Calculated properties

[r2SCAN meta-GGA] amorphous-phase InGaZnO₄, O atom (bonded to 2 In and 1 Ga; to 2 In and 2 Ga without the defect; 3.56 Å from the defect) at an O vacancy (charge +2; the missing O was bonded to 1 In, 2 Ga and 1 Zn; nearest metals In at 2.3 Å, Zn at 2.3 Å, Ga at 2.4 Å, Ga at 2.7 Å and Ga at 2.9 Å) (remark: not checked against measurements; a learned potential made the glass; includes a lasting rearrangement of the glass; without the cell's charged background, about 0.2 eV higher per unit of positive charge; with the core hole its sign may differ): O 1s XPS binding energy shift (initial-state approximation) referenced to the mean of all O sites in the defect-free film = 0.02 eV, O 1s binding energy shift in the initial-state approximation, relative to the same atom without the defect = -0.13 eV
[r2SCAN+rVV10] bare W(110) slab, bis(tert-butylimido)bis(dimethylamido)molybdenum adsorbed, surface cell area 1.48 nm²: adsorption-induced change in cell dipole moment, positive with the positive end outward = 1.40 e Å, change in work function upon adsorption = -1.71 eV, zero-point correction to the adsorption energy, ΔE_ZPE = 0.00 eV, ΔS_ads^harm at 250 °C, 1 bar = -318 J/(mol K)
[DD-r2SCAN] zincblende BN, O_N-V_B pair, lowest-energy configuration for each charge state (remark: not checked against measurements): minimum eigenvalue of the elastic dipole tensor P(q = -1), electron chemical potential at the VBM (positive for a defect that expands the host) = -2.7 eV, P_2 (principal elastic dipole components ordered P_1 ≤ P_2 ≤ P_3, positive = expansive), q = -1, E_F = E_VBM = 5.3 eV, maximum principal elastic dipole, charge -1, E_F − E_VBM = 0 (positive for expansion) = 6.1 eV
[ωB97M-V//ωB97X-D3(BJ)] gaseous WCl5(SMe2), name: pentachloro(dimethyl sulfide)tungsten (remark: not checked against measurements): electron affinity (vertical) = 3.14 eV
[r2SCAN+rVV10] bare AlN(101̄0) surface, etch step *AlCl2 + Cl2(g) → *AlCl2-Cl + Cl (on 1 Al and 1 N) (Cl2 splitting its Cl-Cl bond; once the site has reacted with 2 Cl2), 0.93 nm² supercell (remark: not checked against measurements; a barrierless path may exist; a higher saddle may lie on the way; a lower path may exist; the saddle covers only a later part of the step): barrier height measured from the initial state of the reaction path = 0.13 eV, TS energy relative to separated reactants = -3.19 eV
[PBEsol on HSE06 geometries] alpha-quartz SiO₂ (P3₂21, #154), Mg_Si-N_O pair, charge +2, spin 1/2, about C1 symmetry, nucleus: Si with 4 O at 1.59 to 1.70 Å, 2.71 Å from the atom with the most spin (remark: the isotropic part lacks core polarization): ²⁹Si Fermi contact term = -17.4 MHz, anisotropic part b of the silicon-29 hyperfine interaction (where A∥ = a + 2b) = -1.89 MHz
[r2SCAN-D4/SMD//B3LYP-D4] aqueous cleavage of the Si-Si bond of SiH(OSiH3)2-SiH3 (a cluster model of silicon's native oxide) by HF, 3 extra explicit H2O, [etchant] = 1 M, associative alternative to the lowest pathway found (remark: this method missed its lab check): Gibbs energy of activation at 25 °C taken as the largest increase from the reactants or any preceding minimum = 84.5 kJ mol⁻¹
[r2SCAN ΔSCF] amorphous In-Zn oxide (In:Zn = 1:2), In atom (with a share of the trapped electrons; neighbours O at 2.12, 2.13, 2.22, 2.28 and 2.52 Å; nearest metal Zn at 2.67 Å; 1.97 Å from the defect) at an O vacancy (charge 0; the missing O was bonded to 2 In and 2 Zn; nearest metals In at 2.0 Å, Zn at 2.0 Å, Zn at 2.1 Å, In at 2.4 Å and Zn at 3.4 Å) (remark: not checked against measurements; a learned potential made the glass; it may ionize in a larger cell): XPS chemical shift ΔE_b of the In 3d level relative to its mean in the defect-free film = -0.59 eV
[rev-vdW-DF2] reaction chain-C6* → CCCC* + C2* on Si-terminated tetragonal WSi2(112), chain-C6: a chain of bare carbon atoms (remark: this method missed its lab check): forward activation barrier from the adsorbed reactant = 2.35 eV
[LAK on r2SCAN geometries] amorphous In-Zn-O with In:Zn = 1:5, Zn atom (bonded to 4 O; 2.71 Å from the defect) at interstitial H (charge -1; as a hydroxyl; nearest metals Zn at 2.4 Å, Zn at 2.5 Å, In at 2.6 Å, Zn at 2.7 Å and In at 2.9 Å) (remark: such values missed their lab check; a learned potential made the glass; it may ionize in a larger cell; metals trap two of the electrons, and in HSE06 such forms are almost never as stable as charge +1): QCC C_Q for Zn-67 = 28.7 MHz
[scalar-relativistic PBE0] an isolated pair of neutral Ne and S atoms, lowest electronic state found, spin-unrestricted (remark: unlike r2SCAN's): excess of α over β electrons at an interatomic distance of 0.15 Å = 0.00, excess of α over β electrons at an interatomic distance of 0.2 Å = 0.00, excess of α over β electrons at an interatomic distance of 0.25 Å = 0.00, excess of α over β electrons at an interatomic distance of 1.8 Å = 0.00
[transition-state theory with Eckart tunneling on ωB97M-V//ωB97X-D3(BJ)] gas-phase reaction Mo(MeCp)(CO)(NO) + B(OH)(OSiH3)2 → MoH(OB(OSiH3)2)(MeCp)(CO)(NO), second reactant: a molecular model of boron's hydroxyl; surface modeled: silica (remark: not checked against measurements): log10(k_∞/cm³ molecule⁻¹ s⁻¹) at 100 °C = -15.6, log10(k_∞/cm³ molecule⁻¹ s⁻¹) at 200 °C = -15.8, log10(k_∞/cm³ molecule⁻¹ s⁻¹) at 300 °C = -15.8, log10(k_∞/cm³ molecule⁻¹ s⁻¹) at 400 °C = -15.9
[a mean-field microkinetic model on optB88-vdW//rev-vdW-DF2 (worse than guessing on published processes)] Ru thermal ALD on Ru(101̄5) with Ru(TMM)(CO)₃ as the precursor and CH₃OH as the co-reactant, doses: 10 Pa for 2 s then 100 Pa for 10 s, with 5 s purges, tmm: trimethylenemethane (remark: this model missed its lab check; every site acts as a step edge in the model; the precursor already loosens a ligand as it lands; the model has no sink for the precursor's carbon, so any that stays limits growth; no growth of Ru, with solid C favoured; that may be false, as this functional puts deposition too far uphill; not yet steady): net growth per cycle of ruthenium at a deposition temperature of 100 °C = 0.00 atoms/nm²
[rev-vdW-DF2//r2SCAN+rVV10] NH₂/NH-terminated amorphous Si₃N₄ (4.3 NH₂/nm², 4.3 NH/nm²), reaction N-H* + RuCpEt(CO)2 → N-RuEt(CO)2* + CpH (RuCpEt(CO)2 = dicarbonyl(cyclopentadienyl)(ethyl)ruthenium) at a full inhibitor layer of acetylacetone (enol) (bound by Hacac + NH2* → C5H7O2* + NH3; 3.4 per nm²), surface cell area 1.16 nm² (remark: not checked against measurements; from a constrained structure, not a true saddle; its edge-sharing tetrahedra may be unusually reactive; one patch of a glass that a learned potential made; the slab has a lower form): TS energy relative to separated reactants = 5.12 eV, transition-state energy relative to the adsorbed state = 5.71 eV, transition-state energy difference between the inhibited and uninhibited surfaces (inhibited − uninhibited, each at its best site) = 4.24 eV
[RPBE//r2SCAN+rVV10] amorphous form of HfF₄, reaction Hf* + 4 F* + 3 Sn(acac)2(g) → Hf vacancy + HfF(acac)3(g) + 3 SnF(acac)(g) at a top Hf atom (originally bonded to 6 F), 1.39 nm² supercell (remark: r2SCAN+rVV10 missed its lab check on which materials etch; one site of one small amorphous model): net reaction energy per atom removed = -0.01 eV
[HSE06 on r2SCAN+rVV10 geometries] a free-standing (100) film of 5 cation layers cut from polar orthorhombic (Pca21) Hf0.5Zr0.5O2, polar axis c, Hf and Zr in alternate planes, bare (remark: this method missed its lab check; the k-mesh can miss a band edge): E_vac − E_VBM(bulk) at the positive polar surface = 8.56 eV, bulk-referenced ionization potential of the negatively polarized surface = 8.69 eV
[B2GP-PLYP-D3(BJ)//ωB97X-D3(BJ)] HfHF → HfF + H (gas phase) (remark: not checked against measurements): bond cleavage energy at 0 K = 2.55 eV
[HSE06 on r2SCAN geometries] non-crystalline In–Ga–Zn oxide with [In]:[Ga]:[Zn] = 1:1:2, O atom (bonded to 1 In and 2 Ga; 2.67 Å from the defect) at an O vacancy holding one H (charge -1; as H on metal; the missing O was bonded to 2 Ga and 1 Zn; nearest metals In at 1.8 Å, Zn at 2.1 Å, Ga at 2.7 Å, In at 3.0 Å and Ga at 3.1 Å) (remark: such values missed their lab check; a learned potential made the glass; it may ionize in a larger cell; metals trap two of the electrons, and in HSE06 such forms are almost never as stable as charge +1): nuclear quadrupole coupling constant C_Q of ¹⁷O = 6.03 MHz
[PBEsol on r2SCAN+rVV10 geometries] freestanding rutile-type TiO₂ (P42/mnm) nanosheet with (110) faces and a thickness of 6 cation layers, pristine surface (remark: not checked against measurements; these methods wrongly put other TiO2 phases below rutile): energy above the bulk P42/mnm rutile phase = 110.0 meV per cation
[DFT (PBEsol)] 3C-SiC: radial distance R of the 4 nearest Si atoms from C = 1.89 Å, k_stretch(C–Si) for the 4 nearest Si atoms = 10.1 eV/Å²
[a mean-field microkinetic model on r2SCAN+rVV10//rev-vdW-DF2 (worse than guessing on published processes)] NbSi₂-on-NbSi₂(101̄2) thermal ALD (Si-terminated starting surface, Nb(CH₃)₃Cl₂ pulse then Si₃H₈ pulse), doses: 10 Pa for 2 s then 100 Pa for 10 s, with 5 s purges (remark: this model missed its lab check; the model has no sink for the precursor's carbon, so any that stays limits growth; some by-products' volatility is assumed; saturation is unsure, as dense layers rebuild the surface; no growth of NbSi2, with solid SiC favoured; that may be false, as this functional puts deposition too far uphill): net growth per cycle of niobium at a deposition temperature of 100 °C = 0.00 atoms/nm², net growth per cycle of silicon at a deposition temperature of 100 °C = 0.00 atoms/nm²
[r2SCAN+rVV10] porous organosilicate glass (SiCOH) with two methyl groups to three Si (modelled as Si27C18O45H54), reaction Si-CH3 + HCl → Si-Cl + CH4 of one molecule with one Si-CH3 bond, at one 1.83 Å bond picked as typical, with the attacked Si bonded to 3 O and 1 C, and the leaving C to 3 H and 1 Si at angles of 110°, 111° and 111° to the bond, in the product (remark: the glass is a bond-switching model): Si···Cl separation of the attacked centre and the guest molecule's Cl = 2.02 Å
[HSE06 hybrid DFT] monoclinic HfO2 (P21/c), Si on Hf's site, charge +1, spin 1/2, about C1 symmetry, nucleus: Hf with 7 O at 2.05 to 2.23 Å, 2.19 Å from the atom with the most spin (remark: the isotropic part lacks core polarization): Hf-177 isotropic HFCC = -8.68 MHz, ¹⁷⁷Hf anisotropic hyperfine parameter b (A∥ = a + 2b) = 0.27 MHz
[r2SCAN+rVV10] bare (100)-oriented Si surface reconstructed into a p(2×2) pattern of tilted dimers, SiH3Cl adsorbed, surface cell area 1.18 nm²: adsorption-induced change in cell dipole moment, positive with the positive end outward = 0.34 e Å, zero-point correction to the adsorption energy, ΔE_ZPE = 0.02 eV, ΔS_ads^harm at 250 °C, 1 bar = -135 J/(mol K)
[r2SCAN+rVV10] pseudomorphic Pt on TiN(111), with a full layer of O in the places of the next N, 2 monolayers (remark: an idealized termination): surface work function = 5.86 eV, d_min(first layer–O_sub) = 2.16 Å, average Bader charge of the first-layer atoms = 0.18 e, magnitude of the Hirshfeld spin moment per top-layer atom = 0.52 μ_B, surface d-band center vs. E_F, top layer = -2.05 eV
[HSE06 hybrid DFT] oxygen vacancy with 2 incorporated hydrogen atoms near the interface of amorphous HfO₂ on amorphous InGa₃Zn₂O₈, in the amorphous HfO₂, 5.8 Å away from interface 1 (remark: one site in one model; the passivant doesn't stay bonded at the defect): net magnetic moment (spin only) in charge state +3 = 1 μ_B, largest Hirshfeld-projected spin on any one atom, an Hf atom, charge state +3 = 0.32 μ_B
[rev-vdW-DF2] reaction Mo(CH3C(CH2)(CH3)N)* → Mo* + CH3C(CH2)(CH3)N* on Mo/N-terminated β-Mo2N(001) (remark: this method puts whole depositions too far uphill): reaction energy at infinite separation of the adsorbed species = 0.23 eV
[G₀W₀@r2SCAN + r2SCAN relaxation energies] trigonal YOF, Bᵢ center (remark: a lower state may be missing; the host's gap may be too narrow; not converged with the cell's size; not checked against measurements): trap level E_t − E_v (+/0) = 5.17 eV, trap level E_t − E_v (2-/3-) = 6.31 eV
[ωB97M-V//ωB97X-D3(BJ)] gaseous Ga(PH3)⁻, triplet, anion of: (phosphine)gallium (remark: the singlet is spin-contaminated, so the true gap is probably about twice this): singlet–triplet electronic energy gap (E_S − E_T) = 0.13 eV
[r2SCAN meta-GGA] amorphous-phase Ga₂O₃, Ga atom (bonded to 5 O; 2.86 Å from the defect) at interstitial H (charge -1; as H on metal; nearest metals Ga at 1.6 Å, Ga at 2.8 Å, Ga at 2.9 Å, Ga at 3.0 Å and Ga at 3.2 Å) (remark: such values missed their lab check; a learned potential made the glass; usually not the lowest form at this charge): C_Q(⁷¹Ga) = -11.3 MHz, electric-field-gradient (EFG) asymmetry η = 0.77
[HSE06 on r2SCAN geometries] amorphous In-Zn-O with In:Zn = 1:1, H atom (of a hydroxyl; nearest O at 1.010 and 1.59 Å; its O has Zn at 1.99 Å (which has 4 O), In at 2.19 Å (4 O), In at 2.35 Å (6 O)) at an O vacancy holding two H (charge +2; as one H on metal and a hydroxyl; the missing O was bonded to 2 In and 1 Zn; nearest metals Zn at 1.9 Å, In at 2.0 Å, In at 2.3 Å, In at 3.2 Å and In at 3.4 Å) (remark: such values missed their lab check, which had only other elements; a learned potential made the glass): quadrupolar coupling C_Q(²H) = 0.166 MHz, electric-field-gradient (EFG) asymmetry η = 0.05
[r2SCAN ΔSCF on r2SCAN+rVV10 geometries] bare, unpassivated NiSi(010) (space group No. 62, Pnma setting, b shortest), C atom (bonded to H, 2 C and Mg; one of 5 alike) of intact adsorbed MgCp2, 0.89 nm⁻² coverage (remark: not checked against measurements; the thin slab distorts; the surface is metastable, as it has a lower form; partly dissociated, with a bond stretched by over 18%; at best metastable, as a reacted form is lower; a charge-transfer final state, so the main line may lie higher): core-level C 1s binding-energy shift (relative to C bonded to H, 2 C and Mg in gaseous MgCp2, after adding the adsorbate-free surface's work function) = -0.89 eV, final-state (screening) part of the C 1s shift (relative to C bonded to H, 2 C and Mg in gaseous MgCp2, after adding the adsorbate-free surface's work function) = -1.59 eV